Formula; Space group; Method; Result
ThP2S6; P4_2/m, No. 84; r²SCAN+rVV10; bulk modulus B0 24 GPa
TlHgO2Cl; C2/m, No. 12; HSE06; net magnetization 0.00 μ_B/atom